HfO<sub>2</sub>/SiO<sub>2</sub> dielectric stack on the (001) surface of Si<sub>0.5</sub>Ge<sub>0.5</sub> constrained in plane to the Si lattice constant, mean line of the regular Hf atoms inside the amorphous HfO2 in a stack
functional: HSE06 ΔSCF
remark: one small model of the interface; the alloy is an ordered stand-in
ΔE<sub>B</sub>(Hf 4f) relative to HfF<sub>4</sub>(g) (solid from E<sub>VBM</sub> of Si<sub>0.5</sub>Ge<sub>0.5</sub>, gas from E<sub>vac</sub>): -7.80 eV